compound & space group & system & method & remark & result \\
\hline
orthorhombic Cu2NiSc3 & Cmmm & +3% (001) biaxial strain, out-of-plane dimension fixed & GGA-PBEsol & - & lowest optical phonon at the zone centre (negative if imaginary) 36.50 cm⁻¹ \\
trigonal Ni2PdPtSi2 & P3m1 & - & GGA-PBEsol & - & resistivity at 300 K 14.0 μΩ cm \\
wurtzite BP & - & uniaxial strain ∥ [0001]: +1.6% & GFN1-xTB (tight binding) & - & energy relative to the unstrained cell 3.795 meV/atom; uniaxial stress, positive in tension 6.247 GPa \\
orthorhombic B2NP & Pmn2_1 & - & GGA-PBEsol & - & shear modulus (Hill average) 205.1 GPa; Young's modulus (Hill average) 473.6 GPa; Poisson's ratio (Hill average) 0.154; Vickers hardness (empirical estimate) 30.97 GPa; longitudinal speed of sound in a polycrystal 12.46 km/s \\
tetragonal In5NiTi & P4/mmm & - & r²SCAN & - & formation energy -0.11 eV/atom \\
tetragonal SnZnAs2 & P-4m2 & - & LDA & doubtful: it includes the strain energy of another functional's geometry & energy relative to the I-42d structure 4.25 meV/atom \\
tetragonal Mg2GeSiSb4 & I-4 & - & GGA-PBEsol & doubtful & static dielectric constant 16.5 \\
orthorhombic Pb2BeS3 & Immm & - & LAK & doubtful: it includes the strain energy of another functional's geometry & formation energy -0.51 eV/atom \\